Formula & Symmetry & Case & Theory & Electron band mass [m_0] \\
\hline
ordered Ge₀.₅Si₂.₅N₄ & No. 82 & (110) plane strained biaxially by +1% & GFN1-xTB (tight binding) & 1.00 \\